We ran B2GP-PLYP-D3(BJ)//ωB97X-D3(BJ) on the dissociation of an isolated WSF2 molecule into WSF and F⁻ upon capture of a free electron (remark: not checked against measurements) and found that its thermodynamic threshold energy at 0 K is 2.83 eV.

When the InH⁺ + H2O + 2e⁻ channel in electron ionization of gas-phase InH(OH2) is calculated with PBE0-D3(BJ)//ωB97X-D3(BJ) (remark: not checked against measurements), the thermodynamic threshold energy at 0 K is 8.20 eV.

When SiMe3(NHSiMe3) adsorbed on amorphous Si3N4 with 4.3 NH2 and 4.3 NH per nm² (molecular adsorbate, areal density 0.86 nm⁻²) is calculated with r2SCAN+rVV10 (remark: one small patch, and a learned potential made the glass; the surface is metastable, as it has a lower form), the total Bader charge summed over the adsorbate atoms, net of nuclear charge is -0.03 e and the change in vacuum level on adsorption is 0.50 eV.

We ran PBEsol ΔSCF on HSE06 geometries on an In atom (bonded to 5 O at 2.05 to 2.40 Å; 3.2 Å from the defect's centre; 5.5 Å into the amorphous In3GaZn2O8 from the interface) at an O vacancy (charge +2; 2.8 Å into the amorphous In3GaZn2O8 from the interface) in a stack of amorphous Al2O3 on amorphous In3GaZn2O8 (remark: atoms' shifts narrowly missed their lab check; one small model of the interface; includes a wider rearrangement of the stack; atoms move off their sites) and found that its ΔEB(In 3d) relative to the same atom in the defect-free system is 0.32 eV, its initial-state contribution to the In 3d core-level shift relative to the same atom without the defect is 0.35 eV and its ΔEB^final(In 3d), screening term only, vs. the same atom without the defect is -0.03 eV.

We ran rev-vdW-DF2//r2SCAN+rVV10 on the reaction O-Hf(NEtMe)3* + MeNH2 → O-Hf(NHMe)(NEtMe)2* + HNEtMe (co-reactant's ligand exchange; following O-H* + Hf(NEtMe)4 → O-Hf(NEtMe)3* + HNEtMe; the grafted Hf is bonded to one O and one OH of the surface) on silanol-terminated SiO2(101) in the α-cristobalite structure, αOH = 4.9 OH/nm² (single silanols only) (periodic surface cell, 1.63 nm²) (remark: r2SCAN+rVV10 missed its lab check on barriers; a barrierless path may exist; a lower path may exist) and found that its transition-state energy relative to the adsorbed state is 1.07 eV and its saddle-point energy relative to the separated reactants is 0.26 eV.

When vacant O site near the boundary between non-crystalline HfO2 and non-crystalline Al2O3 (site in the amorphous Al2O3 film, 4.2 Å off interface 2, CN = 3 (Al)) is calculated with HSE06 (remark: one site in one model; a metastable level; a nearby site is lower; a lower state of another sort isn't counted; a lower structure may be missing; this method missed its lab check; includes rebonding), the energy of the vertical +1 → +2 charge transition level measured from the valence band edge of amorphous HfO2 is 2.35 eV, the reorganisation energy released in charge state +2 after vertical charge transition from +1 is 1.92 eV and the configuration-coordinate difference ΔQ between the +2 and +1 charge states is 13.9 amu^½ Å.

We ran ωB97M-V/SMD//B3LYP-D4 on the reaction of H2O2 with Hf(OH)3–OHf(OH)3 (model compound for HfO2) in water that cleaves the Hf–O linkage but not the reagent's O–O bond (3 extra explicit H2O, [etchant] = 1 M, incoming ligand coordinates to the metal first) (remark: this method missed its lab check; the change with temperature is unreliable; the metal has fewer neighbors than in many solids, so may react far more easily than its film; the metal may hold too few waters; ωB97M-V's barriers on metals are below measured ones; forms with a further bridge, which can be much lower, were left out) and found that its Gibbs free energy barrier at 80 °C (largest rise from the reactants or any preceding minimum) is 55.7 kJ/mol and its log10 of the pseudo-first-order Eyring rate constant per bond in s⁻¹ at 80 °C and 1 mol/L etchant is 4.6.

We ran HSE06 on N at the F position (NF) in fluorite calcium difluoride (remark: the carriers may be the host's own; a charge may not be stable; the host's gap may be too narrow) and found that its charge-state transition level (3+/2+) referenced to the VBM is 1.73 eV and its charge-state transition level (3+/2+) under the CBM is 7.71 eV.